DFT results

According to transition-state theory on optB88-vdW//r2SCAN+rVV10 (no better than guessing on published processes), the initial uptake of tetrakis(tert-butoxo)hafnium after the inhibitor butanal (100 Pa; a full layer wherever it stays) on clean Ru(0001) surface versus an a-HfO₂ surface with 6.7 OH groups per nm² (precursor at 10 Pa) (remark: r2SCAN+rVV10 missed its lab check on sticking probabilities; first steps on ideal surfaces, not a film's selectivity; one patch of a glass that a learned potential made; this approach missed its lab check on selectivity; uptake on HfO2 is rough; uptake on Ru(0001) may be too high) has a log10 of the ratio of the uptake rate on Ru(0001) to that on HfO₂ at 150 °C of -13.1, a log10 of the ratio of the uptake rate on Ru(0001) to that on HfO₂ at 250 °C of -12.5 and a log10 of the ratio of the uptake rate on Ru(0001) to that on HfO₂ at 350 °C of -12.0.